DFT results

According to PBEsol, the (001) surface of Sn2Ti5H8 (P4/mmm, No. 123) has a surface energy of 0.9 J/m2.

At the r2SCAN level, the (103) surface of ordered IrGa0.75Al0.25 (P4/mmm, No. 123) shows a surface energy of 1.5 J/m2.

According to r2SCAN, the (130) surface of post-perovskite PtCaO3 has a surface energy of 1.4 J/m2.

At the r2SCAN level, the (001) surface of BePdSe2 (P42/mmc) shows a surface energy of 0.7 J/m2.

According to r2SCAN, the (110) surface of AlZn2AgSe4 (I-42m, No. 121) has a surface energy of 0.4 J/m2.

According to r2SCAN, the (010) surface of In16O17 (Amm2) (remark: perhaps lowered by a distortion) has a surface energy of 0.8 J/m2.

According to r2SCAN, the (331) surface of pyrochlore Lu2Ti2O7 (Fd-3m) has a surface energy of 1.2 J/m2.

According to r²SCAN+rVV10, the (150) surface of YPdSi2 (Cmcm) has a surface energy of 1.4 J/m2.

According to r2SCAN, the (112) surface of TaAlCa2N4 (I-4, No. 82) has a surface energy of 1.7 J/m2.

At the r²SCAN+rVV10 level, the (101) surface of tetragonal Na3PS4 (P-42_1c, No. 114) shows a surface energy of 0.4 J/m2.

At the r2SCAN level, the (010) surface of Al4Ru2Si (Pnma, No. 62) shows a surface energy of 1.6 J/m2.

According to r2SCAN, the (211) surface of Be2Y2SiO7 (P-42_1m, No. 113) has a surface energy of 1.7 J/m2.